Formula & Method & Remark & Thermochemical threshold energy at 0 K [eV] \\
\hline
gas-phase ion-pair formation e⁻ + TeCl(OMe) → TeCl⁻ + OCH3⁺ (rearranged) + e⁻ & B2GP-PLYP-D3(BJ)//ωB97X-D3(BJ) & not checked against measurements & 7.13 \\
gas-phase DEA reaction e⁻ + CCl → C⁻ + Cl & B2GP-PLYP-D3(BJ)//ωB97X-D3(BJ) & not checked against measurements & 2.85 \\
gas-phase dissociative electron attachment e⁻ + Y(EtCp)2 → Y(EtCp)⁻ + EtCp & PBE0-D3(BJ)//ωB97X-D3(BJ) & not checked against measurements & 3.62 \\
dissociative electron attachment to gas-phase MoFCl₂ yielding F⁻ and MoCl₂ & PBE0-D3(BJ)//ωB97X-D3(BJ) & not checked against measurements & 1.89 \\
gas-phase dissociative ionization e⁻ + AsHEt → AsH + C2H5⁺ + 2 e⁻ & B2GP-PLYP-D3(BJ)//ωB97X-D3(BJ) & not checked against measurements & 10.43 \\
dissociative electron attachment to gas-phase SiCl(OH)₂ yielding Cl⁻ and Si(OH)₂ & CCSD(T)//ωB97X-D3(BJ) & not checked against measurements & -0.87 \\
appearance of O⁺ from gaseous TeO(OH)₂ under electron impact (co-products: Te(OH)₂ + 2 e⁻) & r2SCAN-D4//ωB97X-D3(BJ) & not checked against measurements & 18.01 \\
dissociative electron attachment to gas-phase ZrH₃(SH) yielding H⁻ and ZrH₂(SH) & ωB97M-V//ωB97X-D3(BJ) & not checked against measurements & 2.28 \\